DFT results

Q: What does r²SCAN-L give for C₅H₅FAtN (space group P2₁/m)?
A: The calculated Eg^dir is 1.833 eV.

Q: What does r²SCAN give for intermetallic Fe₂Pd₁₂ZnHg (space group I4/mmm) (AFM, alternating (101) planes) (remark: doubtful: it includes the strain energy of another functional's geometry)?
A: The energy relative to the ferromagnetically initialized state is 170.8 meV per Fe atom.

Task: estimate the HISS result for titanium molybdenum aluminum carbide (TiMo₂AlC₂) (space group P6₃/mmc).
Answer: min. optical phonon freq. at Γ (imag. as negative) 71.28 cm⁻¹

Task: estimate the MACE-MPA-0 (machine-learned potential) result for Mg2CuInSe4 (space group P1) (P1 order with 54% unlike pairs).
Answer: GH 15.92 GPa, E_VRH 42.62 GPa, frequency of the highest optical mode at Γ in the computed cell 294.4 cm⁻¹, energy difference ΔE with respect to the Cm arrangement having 46% dissimilar-atom pairs 16.78 meV/atom, Poisson's ratio νH in the Hill approximation 0.339 and longitudinal wave velocity of the polycrystalline aggregate 3.899 km s⁻¹